Within r2SCAN+rVV10, the reaction O-Al(OMe)2* + H2O → O-Al(OH)(OMe)* + MeOH (co-reactant's ligand exchange; following O-H* + Al(OMe)3 → O-Al(OMe)2* + MeOH; the grafted Al is bonded to one O and one OH of the surface) on α-cristobalite SiO2(101) surface with 4.9 single silanol groups/nm² (1.63 nm² supercell) (remark: not checked against measurements) is found to have an adsorption energy before reaction (negative if bound) of -1.08 eV, a reaction energy (from the separated reactants to the separated products) of 1.12 eV, a reaction energy (from the separated reactants to the separated products, at the best site found) of -0.03 eV, a reaction energy (from the separated reactants to the adsorbed products, before desorption) of -0.82 eV and a desorption energy of the gaseous product of 1.94 eV.